According to vdW-DF-cx, Cu3Ni3Sn2 in Fmmm, No. 69 (remark: doubtful: it includes the strain energy of another functional's geometry) has a mixing energy relative to Ni3Sn and Cu3Sn in the Pm-3m structure of -1.308 meV per atom.